Simulation summary

[r2SCAN] Mg7Ga3 (#12): real part ε1 of the complex permittivity for 633 nm light = -27, imaginary part of the relative permittivity at 633 nm = 29
[r2SCAN] Zr3Fe2Ge4 (#12): magnetic moment per atom = 0.00 μ_B/atom
[r2SCAN] Eu2GeB2O8 (Pbcn): E_form = -2.74 eV atom⁻¹
[r2SCAN] La2AgAu (P21/m): mean Bader basin volume V_Bader of La = 25.3 Å³, mean Bader basin volume V_Bader of Ag = 30.1 Å³, mean Bader basin volume V_Bader of Au = 31.9 Å³